Simulation summary

PBE gives ordered Na0.5Li0.5C (space group Imm2) (+3% biaxial strain in the (010) plane, other dimensions held) (remark: doubtful) a shortest distance from Li to its first shell of neighbours of 2.287 Å and a longest distance from Li to its first shell of neighbours of 2.287 Å.